{"compound": "CsSb₂ClF₆", "space_group": "Imm2", "method": "r²SCAN, of the electrons alone, at long wavelengths", "birefringence": 0.254, "refractive index": 1.718}
{"compound": "RbMoO3Cl", "space_group": "Cm", "method": "r²SCAN", "calculated density [g/cm^3]": 3.91, "decomposition energy ΔEd (compound minus competing phases) [meV atom⁻¹]": 37, "cohesive energy per atom [eV atom⁻¹]": 4.78}